Simulation summary

DFT (r2SCAN) gives a boron–vacancy defect pair (BMg–VMg) in periclase (MgO) (charge -1, Cs symmetry, local vibrational mode: the 2nd highest of 4) (remark: its lab check passed, but had no case like this) a harmonic vibrational wavenumber of 1038 cm^-1 and a harmonic vibrational frequency with the defect's ¹¹B replaced by ¹⁰B of 1071 cm^-1.

r2SCAN+rVV10 predicts that a gain peak (mostly the Si-O stretch of O bonded to Mo and Si) in the infrared difference spectrum (after less before, reacting groups only, field normal to the surface, 20 cm-1 line width) of the step O-Mo(NMe2)3* → O-MoH(NMe2)2* + MeN=CH2 (earlier: Mo(NMe2)4 binds at O-H and loses NMe2 as HNMe2) on hydroxylated α-cristobalite SiO<sub>2</sub>(101) (single silanols, 4.9 OH/nm²) (1.6 nm² cell) (remark: such values missed their lab check in r2SCAN+rVV10; the product may have lower forms) has an ω<sub>harm</sub> of 1032 cm^-1.

r2SCAN+rVV10 gives the band of the umbrella of CH3 bonded to N (2 modes per cell) at the reacting site after the step N-Hf(NH2)(NMe2)2* + NH3 → N-Hf(NH2)2(NMe2)* + HNMe2 (earlier: Hf(NMe2)4 binds at N-H and loses NMe2 as HNMe2, then NH3 replaces the grafted group's NMe2 with NH2, releasing HNMe2) on (0001)-oriented β-Si<sub>3</sub>N<sub>4</sub> with 6.0 NH<sub>2</sub> and 6.0 NH surface species per nm² (1.5 nm² cell) (remark: such values missed their lab check in r2SCAN+rVV10; the product may have lower forms) an intensity-weighted harmonic frequency ΣI_iω_i/ΣI_i of 1446 cm^-1 and an ω<sub>harm</sub> (D in place of H) of 1101 cm^-1.

DFT (r2SCAN) gives a boron–vacancy defect pair (BGa–VN) in wurtzite GaN (P6<sub>3</sub>mc) (charge +3, Cs symmetry, local vibrational mode: the 9th highest of 9, in a phonon gap) (remark: its lab check passed, but had no case like this) a harmonic vibrational wavenumber of 409 cm^-1 and a harmonic vibrational frequency with the defect's ¹¹B replaced by ¹⁰B of 413 cm^-1.

HSE06 at r2SCAN's lattice predicts that a boron–beryllium defect pair (BSi–BeSi) in 4H-SiC (4H polytype, charge -1, C1 symmetry, local vibrational mode: the 3rd highest of 3, mostly of atoms other than the defect's B and Be, in a phonon gap) (remark: its lab check passed, but had no case like this) has a harmonic vibrational wavenumber of 714 cm^-1.

rev-vdW-DF2 predicts that the band of the bend of OH bonded to two Zn (one mode per cell) at the reacting site after the step O-H* + O-SiH3* → (O)2SiH2* + H2 (earlier: SiH3(NiPr2) binds at O-H and loses NiPr2 as HNiPr2) on a-InGaZnO<sub>4</sub> with 6.9 surface OH sites per nm² (1.2 nm² cell) (remark: such values missed their lab check in r2SCAN+rVV10; one small patch, and a learned potential made the glass; the product may have lower forms) has an ω<sub>harm</sub> of 759 cm^-1.

DFT (r2SCAN) predicts that a nitrogen–vacancy defect pair (NO–VO) in argutite (GeO<sub>2</sub>) (charge +4, C1 but nearly Cs symmetry, local vibrational mode: the 2nd highest of 2, mainly a stretch of Ge-N) (remark: its lab check passed, but had no case like this) has a harmonic vibrational wavenumber of 974 cm^-1 and a harmonic wavenumber after ¹⁴N → ¹⁵N isotopic substitution at the defect N atom of 947 cm^-1.

r2SCAN+rVV10 predicts that the band of the in-plane vibration of H bonded to three Ir (the higher in wavenumber of 2 such; one mode per cell) at the reacting site before the step F* + H* → HF (earlier: HF dissociates at a bond to H) on bare Ir(111) (1.0 nm² cell) (remark: such values missed their lab check in r2SCAN+rVV10) has an ω<sub>harm</sub> of 710 cm^-1 and an ω<sub>harm</sub> (D in place of H) of 502 cm^-1.

HSE06 at r2SCAN's lattice predicts that a nitrogen–vacancy defect pair (NP–VP) in zinc-blende InP (charge +1, C1 symmetry, local vibrational mode: the 3rd highest of 3) (remark: the structure may be metastable in r2SCAN) has a harmonic wavenumber for a supercell of 64 lattice sites with single-k-point sampling of 396 cm^-1.

DFT (PBEsol) gives the band of the skeletal bend at Si bonded to three C and O (mixed with the antisymmetric Ga-O stretch of O bonded to two Ga and Si; skeletal bend at N bonded to two C and two Ga; one mode per cell) at the reacting site after the step SiMe3(NMe2) → SiMe3* + NMe2* on bare β-Ga2O3(010) (1.4 nm² cell) (remark: such values missed their lab check in r2SCAN+rVV10; the product may have lower forms) an ω<sub>harm</sub> of 473 cm^-1.

DFT (PBEsol) predicts that the band of the rock of GeH3 bonded to Si (mixed with the rock of GeH3 bonded to Ge; motion of the slab's own bonds; 2 modes per cell) at the reacting site after the step Ge2H6(g) → GeH3* + GeH3* (at the two atoms of one dimer (bare Si and bare Ge)) on otherwise H-passivated Si(001)-(2×1) surface (2.4 nm² cell) (remark: the product may have lower forms) has an intensity-weighted harmonic frequency ΣI_iω_i/ΣI_i of 451 cm^-1.

RPBE at r2SCAN's lattice gives a silicon–vacancy defect pair (SiHf–VHf) in monoclinic HfO<sub>2</sub> (P2<sub>1</sub>/c) (charge -3, C1 symmetry, local vibrational mode: the 2nd highest of 3, mainly a stretch of O-Si) (remark: its lab check passed, but had no case like this) a harmonic vibrational wavenumber of 987 cm^-1.

PBEsol at r2SCAN's lattice gives a phosphorus–oxygen defect pair (P<sub>Ge</sub>–O<sub>i</sub>) in zinc-blende Si<sub>0.5</sub>Ge<sub>0.5</sub> (an ordered alloy, charge -1, C2v symmetry, local vibrational mode: the 2nd highest of 8) a harmonic wavenumber for a supercell of 64 lattice sites with single-k-point sampling of 549 cm^-1.

PBEsol at r2SCAN's lattice predicts that a sodium–sulfur defect pair (NaZn–SO) in wurtzite ZnO (P6<sub>3</sub>mc) (charge +1, C1 symmetry, local vibrational mode: the 3rd highest of 3 found about its light atoms, an asymmetric Zn-S-Na stretch, in a phonon gap) (remark: its lab check passed, but had no case like this) has a harmonic vibrational wavenumber of 296 cm^-1.

HSE06 at r2SCAN's lattice gives a phosphorus–vacancy defect pair (PSi–VSi) in zircon (ZrSiO<sub>4</sub>) (charge 0, Cs symmetry, local vibrational mode: the highest of 2, mainly a stretch of O-O) (remark: its lab check passed, but had no case like this) a harmonic vibrational wavenumber of 1331 cm^-1.

RPBE at r2SCAN's lattice gives a carbon–yttrium defect pair (CAl–YAl) in α-Al<sub>2</sub>O<sub>3</sub> (R-3c) (charge -1, C1 symmetry, local vibrational mode: the 2nd highest of 2 found about its light atoms) (remark: its lab check passed, but had no case like this; the structure may be metastable in r2SCAN; may lie within the host's longitudinal optical band) a harmonic vibrational wavenumber of 891 cm^-1.